Simulation summary

When an isolated P solute atom in iron silicide (Fe2Si) in P-3m1 is calculated with r²SCAN (remark: it replaces Si; with a chemical potential of -0.39 eV for the replaced atom), the enthalpy of dissolution of the solute from its elemental form is -0.04 eV.
When an isolated Se solute atom in Hf-Mn-Sn compound HfMn6Sn6 in P6/mmm is calculated with r²SCAN (remark: it replaces Sn; with a chemical potential of 0.0 eV for the replaced atom), the enthalpy of dissolution of the solute from its elemental form is -0.78 eV.
When an isolated Cu solute atom in chromium arsenide (Cr2As) in P-62m is calculated with r²SCAN (remark: it replaces Cr; with a chemical potential of 0.0 eV for the replaced atom), the enthalpy of dissolution of the solute from its elemental form is 0.21 eV.
When an isolated W solute atom in niobium arsenide (NbAs) in I4_1md is calculated with r²SCAN (remark: it replaces Nb; with a chemical potential of -1.35 eV for the replaced atom), the enthalpy of dissolution of the solute from its elemental form is 0.38 eV.
We ran r²SCAN on a dilute Mn solute in CaNi4Sn2 in I4/mcm (remark: it replaces Sn; with a chemical potential of -0.72 eV for the replaced atom) and found that its enthalpy of dissolution of the solute from its elemental form is 0.08 eV.
When a dilute O solute on B's site in Co23B6 in Fm-3m is calculated with r²SCAN (remark: with a chemical potential of -0.57 eV for the replaced atom), the enthalpy of dissolution of the solute from its elemental form is -0.07 eV.
We ran r²SCAN on a dilute Fe solute in HfAl4C4 in P-3m1 (remark: it replaces Al; with a chemical potential of -0.39 eV for the replaced atom) and found that its enthalpy of dissolution of the solute from its elemental form is 1.49 eV.
When an isolated Ge solute atom in Ni-Cu compound NiCu7 in Fm-3m is calculated with r²SCAN (remark: it replaces Cu; with a chemical potential of 0.0 eV for the replaced atom), the enthalpy of dissolution of the solute from its elemental form is -0.28 eV.